Computed values

We ran DFT-r2SCAN on the (110) surface of tetragonal VTaC2 (space group #123) (film thickness 4.4 Å) and found that its surface energy is 1.66 J/m².
We ran PET-MAD-S 1.6 (machine-learned potential) on the (11-20) surface of rhombohedral Sn4C3Ge (space group #160) (film thickness 7.5 Å) and found that its surface energy is 1.10 J/m².
We ran PET-OMat-S (machine-learned potential) on the (110) surface of orthorhombic ordered W0.5Mo0.5 (space group #67) (film thickness 7.7 Å) and found that its surface energy is 3.22 J/m².
When the (10-11) surface of TiO2 (space group P3121) (3.9 Å film) is calculated with SevenNet-l3i5 (machine-learned potential), the surface energy is 0.56 J/m². When TiO2 (rutile, P42/mnm) is measured, the mean surface energy is 2.2 J/m² (calorimetry).
We ran vdW-DF-cx on the (001) surface of orthorhombic Nb2TaC3 (space group #71) (film thickness 9.5 Å) (remark: doubtful: it includes the strain energy of another functional's geometry) and found that its surface energy is 3.47 J/m².
When the (100) surface of orthorhombic AlYLiSi2 (space group #44) (film thickness 8.1 Å) is calculated with DFT-PBEsol (remark: doubtful: it includes the strain energy of another functional's geometry), the surface energy is 1.12 J/m².
We ran PET-MAD-S 1.6 (machine-learned potential) on the (001) surface of orthorhombic CuAl2 (space group #71) (film thickness 4.1 Å) and found that its surface energy is 1.20 J/m².
When the (11-20) surface of rhombohedral ordered Sc0.5In0.5N (space group #166) (film thickness 6.5 Å) is calculated with DFT-PBEsol, the surface energy is 2.09 J/m².
We ran DFT-PBE on the (010) surface of monoclinic VTaO5 (space group #11) (film thickness 3.7 Å) and found that its surface energy is 0.46 J/m².
When the (10-10) surface of trigonal FeMnTe2 (space group #164) (film thickness 3.5 Å) is calculated with DFT (LDA) (remark: doubtful: it includes the strain energy of another functional's geometry), the surface energy is 0.93 J/m².
When the (010) surface of orthorhombic Ni2Pd3PtSi3 (space group #38) (film thickness 5.3 Å) is calculated with DFT-PBEsol, the surface energy is 2.15 J/m².
We ran PET-MAD-S 1.6 (machine-learned potential) on the (10-10) surface of α-NaS (space group P-62m) (11.1 Å film) and found that its surface energy is 0.52 J/m².